Computed values

r2SCAN meta-GGA run on V₃NiAu (space group I4mm) finished: V 3d orbital occupancy per atom = 4.0, V 3d-band center vs. EF (occupied states) = -1.79 eV, Ni 3d orbital occupancy per atom = 8.8, Ni 3d-band center vs. EF (occupied states) = -2.03 eV, Au 5d orbital occupancy per atom = 9.6, Au 5d-band center vs. EF (occupied states) = -5.31 eV